First-principles data

Within r²SCANh, defect chalcopyrite Ga2Se4Zn (I-4, No. 82) is found to have a calculated band gap of 2.62 eV. Experiment gives it a band gap of 2.2 eV (defect chalcopyrite, 298 K, approximate).